According to r2SCAN+rVV10, a Sb$_{2}$S$_{3}$(100)/BaB$_{2}$Se$_{6}$(001) junction has a work of interfacial separation of 0.22 J m-2, a shortest distance across the interface of 3.47 angstrom and an interface dipole of 0.02 eV.